Calculated properties

With r²SCAN, we obtain for the Σ9 (221)[1-10] symmetric tilt grain boundary in fcc Cu (80-site bicrystal, 5.1 Å wide at its narrowest, GBs every 12 Å, 450 eV basis cutoff, strained along the GB normal at 0 K with lateral lattice constants fixed, ε = 0 at the pristine bicrystal length, positive = tensile) (remark: not fully relaxed) a normal stress (at 18% strain) of 12.0 GPa.